Crystal & Space group & Case & Theory & Remark & Principal ²⁹Si hyperfine value (smallest in size) [MHz] & Principal ²⁹Si hyperfine value (middle in size) [MHz] & Principal ²⁹Si hyperfine value (largest in size) [MHz] \\
\hline
4H-silicon carbide & P6$_{3}$mc, #186 & Si vacancy neighboring interstitial O, 4H polytype, charge +1, spin 1/2, on the hexagonal site of Si, about Cs symmetry, nucleus: Si with 4 C at 1.87 to 1.90 Å, 4.57 Å from the atom with the most spin, mean of 2 alike & HSE & a lower, rearranged state exists; the isotropic part lacks core polarization & -7.99 & -8.17 & -11.9 \\
diamond cubic Si & Fd-3m & Zn on Si's site next to interstitial F, charge 0, spin 1/2, about Cs symmetry, nucleus: Si with 3 Si at 2.32 to 2.34 Å and 1 Zn at 2.51 Å, with the most spin & HSE & the isotropic part lacks core polarization & -46.2 & -47.0 & -180 \\